| compound | space group | theory | result |
|---|---|---|---|
| KBePO4 | Pna21 | DFT-r2SCAN | mean Bader basin volume V$_{Bader}$ of K 19.4 Å^3; mean Bader basin volume V$_{Bader}$ of Be 1.4 Å^3; mean Bader basin volume V$_{Bader}$ of P 2.7 Å^3; mean Bader basin volume V$_{Bader}$ of O 15.7 Å^3 |
| Zr$_{3}$InN | C2/m | DFT-r2SCAN | mean Bader basin volume V$_{Bader}$ of Zr 18.2 Å^3; mean Bader basin volume V$_{Bader}$ of In 27.8 Å^3; mean Bader basin volume V$_{Bader}$ of N 12.1 Å^3 |
| SrSbS$_{2}$F | P4/nmm | r2SCAN+rVV10 | mean Bader basin volume V$_{Bader}$ of Sr 16.6 Å^3; mean Bader basin volume V$_{Bader}$ of Sb 22.0 Å^3; mean Bader basin volume V$_{Bader}$ of S 28.3 Å^3; mean Bader basin volume V$_{Bader}$ of F 13.2 Å^3 |
| Pd$_{3}$BiP | Pnma | DFT-r2SCAN | mean Bader basin volume V$_{Bader}$ of Pd 17.0 Å^3; mean Bader basin volume V$_{Bader}$ of Bi 23.0 Å^3; mean Bader basin volume V$_{Bader}$ of P 13.7 Å^3 |
| SrAg6Zn2 | P4/mmm | DFT-r2SCAN | mean Bader basin volume V$_{Bader}$ of Sr 19.4 Å^3; mean Bader basin volume V$_{Bader}$ of Ag 19.5 Å^3; mean Bader basin volume V$_{Bader}$ of Zn 19.1 Å^3 |
| FeCrO$_{2}$Br$_{2}$ | Pmm2 | r2SCAN+U+rVV10 | mean Bader basin volume V$_{Bader}$ of Fe 8.6 Å^3; mean Bader basin volume V$_{Bader}$ of Cr 8.6 Å^3; mean Bader basin volume V$_{Bader}$ of O 12.2 Å^3; mean Bader basin volume V$_{Bader}$ of Br 32.4 Å^3 |
| NaClF$_{2}$ | P6$_{3}$/mmc | DFT-r2SCAN | mean Bader basin volume V$_{Bader}$ of Na 8.8 Å^3; mean Bader basin volume V$_{Bader}$ of Cl 26.4 Å^3; mean Bader basin volume V$_{Bader}$ of F 15.9 Å^3 |
| LaCoP | I4$_{1}$md | DFT-r2SCAN | mean Bader basin volume V$_{Bader}$ of La 21.0 Å^3; mean Bader basin volume V$_{Bader}$ of Co 15.9 Å^3; mean Bader basin volume V$_{Bader}$ of P 21.9 Å^3 |
| AgMoO2(PO4) | P21/c | DFT-r2SCAN | mean Bader basin volume V$_{Bader}$ of Ag 19.1 Å^3; mean Bader basin volume V$_{Bader}$ of Mo 8.9 Å^3; mean Bader basin volume V$_{Bader}$ of P 2.7 Å^3; mean Bader basin volume V$_{Bader}$ of O 13.9 Å^3 |
| CuMnAm$_{2}$O$_{6}$ | P2$_{1}$/c | r2SCAN+U | mean Bader basin volume V$_{Bader}$ of Cu 8.8 Å^3; mean Bader basin volume V$_{Bader}$ of Mn 6.7 Å^3; mean Bader basin volume V$_{Bader}$ of Am 16.4 Å^3; mean Bader basin volume V$_{Bader}$ of O 11.3 Å^3 |
| Ag$_{7}$Ga$_{2}$ | P-31m | DFT-r2SCAN | mean Bader basin volume V$_{Bader}$ of Ag 17.4 Å^3; mean Bader basin volume V$_{Bader}$ of Ga 15.9 Å^3 |
| V$_{7}$Ir | I4/mmm | DFT-r2SCAN | mean Bader basin volume V$_{Bader}$ of V 11.9 Å^3; mean Bader basin volume V$_{Bader}$ of Ir 22.2 Å^3 |
| ZrNiCu | I4mm | DFT-r2SCAN | mean Bader basin volume V$_{Bader}$ of Zr 13.4 Å^3; mean Bader basin volume V$_{Bader}$ of Ni 15.6 Å^3; mean Bader basin volume V$_{Bader}$ of Cu 15.2 Å^3 |
| Y$_{6}$PdP$_{2}$Se$_{3}$ | C2/m | DFT-r2SCAN | mean Bader basin volume V$_{Bader}$ of Y 15.7 Å^3; mean Bader basin volume V$_{Bader}$ of Pd 32.8 Å^3; mean Bader basin volume V$_{Bader}$ of P 30.8 Å^3; mean Bader basin volume V$_{Bader}$ of Se 32.1 Å^3 |
| Ag$_{7}$PdF$_{12}$ | R-3 | DFT-r2SCAN | mean Bader basin volume V$_{Bader}$ of Ag 18.1 Å^3; mean Bader basin volume V$_{Bader}$ of Pd 10.9 Å^3; mean Bader basin volume V$_{Bader}$ of F 13.4 Å^3 |
| CdMnPuO$_{6}$ | P-31c | r2SCAN+U | mean Bader basin volume V$_{Bader}$ of Cd 14.4 Å^3; mean Bader basin volume V$_{Bader}$ of Mn 6.7 Å^3; mean Bader basin volume V$_{Bader}$ of Pu 14.0 Å^3; mean Bader basin volume V$_{Bader}$ of O 13.0 Å^3 |
| Ti4FeCu | P4/mmm | DFT-r2SCAN | mean Bader basin volume V$_{Bader}$ of Ti 13.1 Å^3; mean Bader basin volume V$_{Bader}$ of Fe 17.5 Å^3; mean Bader basin volume V$_{Bader}$ of Cu 18.1 Å^3 |
| Ba$_{3}$Au$_{2}$Al$_{4}$ | C2/m | DFT-r2SCAN | mean Bader basin volume V$_{Bader}$ of Ba 29.9 Å^3; mean Bader basin volume V$_{Bader}$ of Au 39.6 Å^3; mean Bader basin volume V$_{Bader}$ of Al 22.6 Å^3 |
| ScZr4In5 | P4/mmm | DFT-r2SCAN | mean Bader basin volume V$_{Bader}$ of Sc 13.9 Å^3; mean Bader basin volume V$_{Bader}$ of Zr 18.5 Å^3; mean Bader basin volume V$_{Bader}$ of In 26.5 Å^3 |
| orthorhombic cupric sulfide | - | DFT-r2SCAN | mean Bader basin volume V$_{Bader}$ of Cu 13.2 Å^3; mean Bader basin volume V$_{Bader}$ of S 20.3 Å^3 |
| K2SnAsH | P21/m | r2SCAN+rVV10 | mean Bader basin volume V$_{Bader}$ of K 23.4 Å^3; mean Bader basin volume V$_{Bader}$ of Sn 37.1 Å^3; mean Bader basin volume V$_{Bader}$ of As 43.9 Å^3; mean Bader basin volume V$_{Bader}$ of H 13.0 Å^3 |
| NaTi$_{2}$O$_{2}$(AsO$_{4}$) | C2/c | DFT-r2SCAN | mean Bader basin volume V$_{Bader}$ of Na 8.2 Å^3; mean Bader basin volume V$_{Bader}$ of Ti 8.4 Å^3; mean Bader basin volume V$_{Bader}$ of As 15.1 Å^3; mean Bader basin volume V$_{Bader}$ of O 16.6 Å^3 |
| LaYAu$_{2}$ | P4/mmm | DFT-r2SCAN | mean Bader basin volume V$_{Bader}$ of La 21.6 Å^3; mean Bader basin volume V$_{Bader}$ of Y 16.6 Å^3; mean Bader basin volume V$_{Bader}$ of Au 30.8 Å^3 |
| YMg$_{3}$Ga$_{2}$ | Immm | DFT-r2SCAN | mean Bader basin volume V$_{Bader}$ of Y 18.2 Å^3; mean Bader basin volume V$_{Bader}$ of Mg 8.8 Å^3; mean Bader basin volume V$_{Bader}$ of Ga 42.5 Å^3 |